Simulation summary

HSE06-D3(BJ)//r2SCAN+rVV10 gives the reaction Zn* + Cl* + Hacac(g) → Zn(acac)* + HCl(g) at a top Zn atom (originally bonded to 4 Cl) on δ-ZnCl2(100) (1.82 nm² cell) (remark: not checked against measurements) a reaction energy for uptake of the ligand of 0.45 eV.
transition-state theory on RPBE//r2SCAN+rVV10 predicts that the reaction PH3(g) → PH2* + H* (dissociative adsorption) at the two atoms of one dimer (bare Si and bare Si) on clean Si(001)-2×1, with one P atom in the nearest like top site that isn't bonded to the site (2.36 nm² cell) (remark: r2SCAN+rVV10 missed its lab check on barriers; the adsorbed state is at another site) has a log10 k (s⁻¹) for barrier crossing from the adsorbed state, 400 °C of 7.9, a log10 k (s⁻¹) for barrier crossing from the adsorbed state, 600 °C of 8.9, a log10 k (s⁻¹) for barrier crossing from the adsorbed state, 800 °C of 9.6 and a log10 k (s⁻¹) for barrier crossing from the adsorbed state, 1000 °C of 10.1.